Computed values

Task: estimate the N12 result for Ba2IrCuS6 in #87 (remark: doubtful: it includes the strain energy of another functional's geometry).
Answer: formation energy -0.80 eV per atom

Task: estimate the r²SCAN result for Si2GeSn in Fmm2.
Answer: formation energy 0.19 eV per atom